Ce6Pa4O19 in Cm / r²SCAN / Ce 5d projected DOS at the Fermi level (states/eV per Ce atom) 0.053 / Ce 4f projected DOS at the Fermi level (states/eV per Ce atom) 1.76 / Pa 6d projected DOS at the Fermi level (states/eV per Pa atom) 0.025 / Pa 5f projected DOS at the Fermi level (states/eV per Pa atom) 1.16 / O 2p projected DOS at the Fermi level (states/eV per O atom) 0.012
Cu3CeLi4F12 in No. 204 / r2SCAN+U / Ce 5d projected DOS at the Fermi level (states/eV per Ce atom) 0.078 / Ce 4f projected DOS at the Fermi level (states/eV per Ce atom) 0.019 / Cu 3d projected DOS at the Fermi level (states/eV per Cu atom) 4.01 / F 2p projected DOS at the Fermi level (states/eV per F atom) 0.23
Zr3IrPt2Al3 in P-62m / r²SCAN / Zr 4d projected DOS at the Fermi level (states/eV per Zr atom) 0.89 / Ir 5d projected DOS at the Fermi level (states/eV per Ir atom) 0.31 / Pt 5d projected DOS at the Fermi level (states/eV per Pt atom) 0.23 / Al 3p projected DOS at the Fermi level (states/eV per Al atom) 0.41
Ga4Cu4Hf3 in No. 71 / r²SCAN / Hf 5d projected DOS at the Fermi level (states/eV per Hf atom) 0.56 / Cu 3d projected DOS at the Fermi level (states/eV per Cu atom) 0.11 / Ga 4s projected DOS at the Fermi level (states/eV per Ga atom) 0.014 / Ga 4p projected DOS at the Fermi level (states/eV per Ga atom) 0.21